Compound & Theory & Calculated energy gap [eV] \\
\hline
NaScSi$_{2}$O$_{6}$ pyroxene & PBE & 5.0 \\